Simulation summary

[LDA] RbKMgH4 (I4mm): electron effective mass = 0.44 mₑ
[GGA-PBEsol] TlAgRb2I4 (#10): electron effective mass = 0.41 mₑ
[TASK] SnPb4STe4 (#160) (remark: doubtful): electron effective mass = 0.17 mₑ
[HSE] Ba2SbNbO6 (#12) (remark: doubtful): electron effective mass = 0.50 mₑ
[r2SCAN+D3(BJ)] HfIn2MgO6 (#146): electron effective mass = 0.34 mₑ
[LDA] Al5In2Sb4As3 (#160): electron effective mass = 0.05 mₑ
[EV93] AgLa2C3O9F (P-6m2): electron effective mass = 1.12 mₑ
[mBJ] InBiO4 (Cmmm): electron effective mass = 0.20 mₑ
[r²SCAN] AlGa2Sc2As5 (#119): electron effective mass = 0.21 mₑ
[AM05] MoZn3O6 (#146): electron effective mass = 0.77 mₑ
[TASK] LiLaS2 (P-3m1): electron effective mass = 0.83 mₑ
[r²SCAN] MnCaSe2O8 (#12): electron effective mass = 0.53 mₑ